Within PBEsol, trigonal PbSrLi2Sb2 (P-3m1, no. 164) is found to have an extinction coefficient at 193 nm of 1.903.

tetragonal Al4AuPt (P4/mmm, no. 123) was studied in HSE06 (remark: doubtful), where its density of states within about 0.4 eV of the Fermi level equals 0.335 states/eV per atom.

hexagonal Mo3Nb2N5 (P-6m2, no. 187) was studied in PET-MAD-S 1.6 (machine-learned potential), where its formation energy equals -0.79 eV per atom.

Within OFR2, hexagonal NiYSi (P-6m2, no. 187) (on the lattice of YAuSi) is found to have a density of states within about 0.2 eV of the Fermi level of 0.843 states/eV per atom, a mean Fermi velocity of 4.028 10⁵ m/s and a largest spin moment on one atom of 0.001 μB.

tetragonal Ni5V (P4/mmm, no. 123) was studied in MACE-MPA-0 (machine-learned potential), where its elastic constant C44 equals 121.0 GPa, its Poisson's ratio (Hill average) equals 0.326, its longitudinal speed of sound in a polycrystal equals 5.981 km/s, its transverse speed of sound in a polycrystal equals 3.039 km/s and its elastic Debye temperature equals 453.2 K.

Within HSE06, ZrScRu2Co4C2 (I4/mmm) is found to have a formation energy of -0.25 eV per atom.

Within r2SCAN, rhombohedral SnInZnBa (R3m, no. 160) is found to have a phonon-limited resistivity at 300 K of 58.3 μΩ cm.

BaCaMg (I4mm) was studied in PBEsol, where its formation energy equals -0.04 eV per atom.